First-principles data

Q: What does MACE-MPA-0 (machine-learned potential) give for HfMoTi2 (space group Immm)?
A: The lowest q = 0 optical phonon frequency ν_opt (minus sign if imaginary) is 104.3 cm^-1.

Q: What does r2SCAN give for B2Co2Ta (space group I4/mmm) (biaxial ε_∥ = -2.25%, (110) plane)?
A: The lowest q = 0 optical phonon frequency ν_opt (minus sign if imaginary) is 163.2 cm^-1.

Task: estimate the SevenNet-0 (machine-learned potential) result for Heusler AlCo2Ta (biaxial ε_∥ = -1.5%, (001) plane).
Answer: lowest q = 0 optical phonon frequency ν_opt (minus sign if imaginary) 55.85 cm^-1

Task: estimate the PBEsol result for Al3Ti4 (space group P6/mmm) (shear strain of +1.5% between the [1-100] and [0001] directions).
Answer: lowest q = 0 optical phonon frequency ν_opt (minus sign if imaginary) 161.7 cm^-1

Q: What does SevenNet-0 (machine-learned potential) give for Ba3Sr (space group P-6m2)?
A: The lowest q = 0 optical phonon frequency ν_opt (minus sign if imaginary) is 23.90 cm^-1.

Q: What does r2SCAN give for Cu2Si2Yb (space group I4/mmm)?
A: The lowest q = 0 optical phonon frequency ν_opt (minus sign if imaginary) is 118.6 cm^-1.

Task: estimate the PBEsol result for LuN2OTa (space group Fmm2).
Answer: lowest q = 0 optical phonon frequency ν_opt (minus sign if imaginary) -140.7 cm^-1, average high-frequency dielectric constant 9.271 and directionally averaged long-wavelength refractive index 3.045

Task: estimate the HSE06 result for AlGa2Sb3 (space group P3m1).
Answer: lowest q = 0 optical phonon frequency ν_opt (minus sign if imaginary) 30.96 cm^-1

Q: What does PET-OMat-S (machine-learned potential) give for Ga2NTi6 (space group P-3m1)?
A: The lowest q = 0 optical phonon frequency ν_opt (minus sign if imaginary) is 129.7 cm^-1.

Q: What does PET-OMat-S (machine-learned potential) give for AgAl2Hf2Ni3 (space group P-4m2)?
A: The lowest q = 0 optical phonon frequency ν_opt (minus sign if imaginary) is 35.99 cm^-1.

Task: estimate the PBEsol result for Hg2Ge2P3Sb (space group C2) (on the lattice of Cd2Ge2P3Sb).
Answer: lowest q = 0 optical phonon frequency ν_opt (minus sign if imaginary) 30.53 cm^-1

Q: What does PBEsol give for SSeTlY (space group P-6m2) (uniaxial [0001] strain of -1.2%)?
A: The lowest q = 0 optical phonon frequency ν_opt (minus sign if imaginary) is 36.81 cm^-1, the average high-frequency dielectric constant is 8.197, the directionally averaged long-wavelength refractive index is 2.863 and the n_e − n_o is 0.130.

Q: What does r2SCAN give for AgZn2Ga (space group R3m) (+3.38% shear strain between [1-100] and [11-20])?
A: The lowest q = 0 optical phonon frequency ν_opt (minus sign if imaginary) is 52.76 cm^-1.

Q: What does r2SCAN give for AlBGa4N6 (space group R3) (P = 2 GPa)?
A: The lowest q = 0 optical phonon frequency ν_opt (minus sign if imaginary) is 166.1 cm^-1.

Task: estimate the PBEsol result for F6NiSc (space group R-3) (P = 6 GPa) (remark: doubtful).
Answer: lowest q = 0 optical phonon frequency ν_opt (minus sign if imaginary) -33.80 cm^-1

Q: What does PBEsol give for PdSr2 (space group I4/mmm)?
A: The lowest q = 0 optical phonon frequency ν_opt (minus sign if imaginary) is 54.78 cm^-1.